When a free-standing (011) film of 12 cation layers cut from polar orthorhombic (Pca21) Hf0.5Zr0.5O2 (polar axis c, Hf and Zr in alternate planes, with 1 × (F⁻ added on the positive face and O replaced by F on the negative face) per 37 Å² cell) is calculated with r²SCAN on r²SCAN+rVV10 geometries (remark: not checked against measurements), the surface energy γ (mean of both faces, relative to the crystal and free HF and H2O at 0 K) is 0.95 J m⁻², the excess energy over the bulk monoclinic (P21/c) polymorph and free HF and H2O molecules at 0 K is 239.4 meV per cation, the E_rel of the parent crystal (reference: bulk monoclinic P21/c) is 54.6 meV per cation and the vacuum level offset ΔE_vac (positive polar face minus negative polar face) is 2.20 eV.

When a freestanding (011)-oriented monoclinic ZrO2 (P21/c) thin film with a thickness of 8 cation layers (38 Å² surface cell with 3 O chemisorbed on each side of the slab in a peroxide configuration) is calculated with r²SCAN+rVV10 (remark: not checked against measurements), the surface energy γ (mean of both faces, relative to the crystal and free O2 at 0 K) is 2.29 J m⁻², the ΔE vs. bulk m-phase (P21/c) and free O2 at 0 K is 677.9 meV per cation, the adsorption energy per O atom as peroxide, relative to the bare film and O2 (negative if favorable) is 0.386 eV, the magnitude of the vacuum-level offset between the two faces is 0.01 eV and the shift in bulk-based ionization potential from the bare-slab value (averaged over both surfaces) is 1.37 eV.

We ran r²SCAN on r²SCAN+rVV10 geometries on a free-standing (111) slab of polar orthorhombic (Pca21) HfO2 with 4 cation layers (polar axis along c, 1×2 supercell, 1 O²⁻ transferred from the negative to the positive surface per 90 Å²) (remark: not checked against measurements) and found that its surface energy γ (mean of both faces) is 1.43 J m⁻², its E_rel (reference: bulk monoclinic P21/c) is 562.3 meV per cation, its E_rel of the parent crystal (reference: bulk monoclinic P21/c) is 61.7 meV per cation, its total-energy difference from the pristine slab per charge pair introduced at the surfaces (negative = stabilizing) is -0.410 eV and its vacuum level offset ΔE_vac (positive polar face minus negative polar face) is 0.36 eV.